With r2SCAN+rVV10, we obtain for a Zr atom (in C7H12NOZr; bonded to O, N and 5 C, and to O of the surface) of the adsorbed product of the step O-Zr(C5H5)(NMe2)2* + H2O → O-Zr(C5H5)(NMe2)(OH)* + HNMe2 (earlier: ZrCp(NMe2)3 binds at O-H and loses NMe2 as HNMe2) on amorphous Ta2O5 with 4.7 OH per nm² (coverage 0.79 per nm²) (remark: one small patch, and a learned potential made the glass; the surface is metastable, as it has a lower form; the product may have lower forms) a zirconium–oxygen bond length of 2.02 Å, a zirconium–nitrogen bond length of 2.03 Å, a shortest Zr-C bond distance of 2.51 Å, a largest bonded Zr–C distance of 2.54 Å, a length of the Zr-O bond to the substrate of 1.97 Å and a vertical offset Δz from the highest non-H atom of the pre-adsorption surface of 0.9 Å.